First-principles data

When monoclinic Pu2Cl2F3 (C2/m) is calculated with r²SCAN+U, the absolute value of the spin moment μ_S at the Pu site (SOC included) is 4.63 μB. We ran r²SCAN+U on monoclinic V2PaBa3O9 (Cm) and found that its electron effective mass for density of states calculations is 7.9 mₑ, its effective DOS N_c (T = 300 K) is 5.6e+20 per cm³, its energy difference from the first conduction band to the next with the same spin is 0.02 eV, its separation between the spin-up and spin-down conduction band minima is 0.74 eV, its hole effective mass is 2.7 mₑ and its hole DOS effective mass is 3.4 mₑ. When triclinic Ir2Ni5W2 (P-1) is calculated with DFT-r2SCAN, the imaginary part of the interband dielectric function at 0.5 eV is 129, the imaginary part of the interband dielectric function at 0.75 eV is 82, the imaginary part of the interband dielectric function at 1 eV is 61, the imaginary part of the interband dielectric function at 1.25 eV is 48, the imaginary part of the interband dielectric function at 1.5 eV is 38 and the imaginary part of the interband dielectric function at 2 eV is 32. We ran r²SCAN+U+rVV10 on monoclinic AuFe2Br8 (C2/m) and found that its electron band mass is 6.70 mₑ. We ran DFT-r2SCAN on monoclinic Al2Y2Ge3 (C2/m) and found that its imaginary part of the interband dielectric function at 0.5 eV is 45, its imaginary part of the interband dielectric function at 0.75 eV is 22, its imaginary part of the interband dielectric function at 1 eV is 15, its imaginary part of the interband dielectric function at 1.25 eV is 17, its imaginary part of the interband dielectric function at 1.5 eV is 19 and its imaginary part of the interband dielectric function at 2 eV is 19. We ran r²SCAN shifted to the HSE06 gap on tetragonal Gd2Ba3O5Br2 (I4/mmm) and found that its RI at 589 nm (polarization ⊥ c) is 1.95 and its refractive index n_c at 589 nm is 1.96. We ran DFT-r2SCAN on tetragonal Ag2Mg6La (P4/mmm) and found that its average net Bader charge per La atom is 1.50 e, its average net Bader charge per Mg atom is 0.52 e and its average net Bader charge per Ag atom is -2.31 e. We ran DFT-r2SCAN on Ba5PuN4F2 (Amm2) and found that its net magnetic moment μ is 0.3 μB per atom. We ran DFT-r2SCAN on triclinic RhRbH4 (P-1) and found that its mean atomic volume is 14 A^3/atom. We ran DFT-r2SCAN on tetragonal ZnPdLaGe2 (I-4m2) and found that its imaginary part of the interband dielectric function at 3 eV is 15 and its imaginary part of the interband dielectric function at 5 eV is 11. When rhombohedral VTaC2 (R-3m) is calculated with DFT-r2SCAN, the abs. cross section per particle volume (small sphere in water, 400–700 nm) is 15 μm²/μm³ and the abs. cross section per particle volume (small sphere in water, 700–1350 nm) is 5.4 μm²/μm³. We ran DFT-r2SCAN on Y2Ir5SnSi2 (P4/mbm) and found that its imaginary part of the interband dielectric function at 3 eV is 12 and its imaginary part of the interband dielectric function at 5 eV is 10. When orthorhombic Al9Pt2Y3 (Immm) is calculated with DFT-r2SCAN, the Y 4d orbital occupancy per atom is 2.2, the band center ε_4d − E_F of occupied Y states is -2.21 eV, the Pt 5d orbital occupancy per atom is 9.0, the band center ε_5d − E_F of occupied Pt states is -4.19 eV, the Al 3p orbital occupancy per atom is 2.2 and the band center ε_3p − E_F of occupied Al states is -3.30 eV. When tetragonal ordered Hf0.5Zr1.5Cu (P4mm) is calculated with DFT-r2SCAN, the closest Hf–Cu contact distance is 2.79 Å and the closest Zr–Cu contact distance is 2.84 Å. When rhombohedral NaMn3C4O12 (R32) is calculated with r²SCAN+U, the mean atomic volume is 11 A^3/atom. When orthorhombic Al2Ga2NiY (Cmcm) is calculated with DFT-r2SCAN, the imaginary part of the interband dielectric function at 0.5 eV is 57, the imaginary part of the interband dielectric function at 0.75 eV is 43, the imaginary part of the interband dielectric function at 1 eV is 34, the imaginary part of the interband dielectric function at 1.25 eV is 35, the imaginary part of the interband dielectric function at 1.5 eV is 32 and the imaginary part of the interband dielectric function at 2 eV is 24. When CuMn2F9 (C2/m) is calculated with r²SCAN+U, the magnitude of C_Q(Mn) is 32.2 MHz and the highest zero-field quadrupole resonance frequency of the Mn nuclei is 9.67 MHz. When orthorhombic AuCuPt (Cmcm) is calculated with DFT-r2SCAN, the imaginary part of the interband dielectric function at 3 eV is 10 and the imaginary part of the interband dielectric function at 5 eV is 5.6. We ran DFT-r2SCAN on cubic Bi5Y3O12 (I-43m) and found that its bulk modulus B is 70 GPa. When tetragonal VTaMgO6 (P42nm) is calculated with DFT-r2SCAN, the ∂E_g/∂p is 9.3 meV/GPa, the calculated dE_g/d ln V is -1.80 eV, the calculated rate of change of the minimum vertical gap with the natural logarithm of volume is -2.32 eV and the bulk modulus under hydrostatic loading is 193 GPa. We ran DFT-r2SCAN on HfMo3 (Immm) and found that its plasma energy ħω_p is 5.97 eV, its rms band velocity at the Fermi level is 6.22 ×10⁵ m/s, its figure of merit ρ_0λ is 9.43 ×10⁻¹⁶ Ω m², its ω_p,min is 5.10 eV, its maximum plasma energy ħω_p is 6.50 eV and its resistivity × MFP along the best axis is 8.05 ×10⁻¹⁶ Ω m². We ran DFT-r2SCAN on Ca2AgGe2 (P4/mbm) and found that its reflectance dip wavelength is 410 nm and its reflectivity at the dip wavelength is 36 %. When tetragonal Ir2Ta2Sr (I4/mmm) is calculated with DFT-r2SCAN, the calculated band gap with SOC is 0.00 eV. When trigonal Mn2CdRb3Cl9 (P-3m1) is calculated with r²SCAN+U+rVV10, the energy above the ground-state hull is 7 meV/atom and the calculated density is 3.37 g/cc.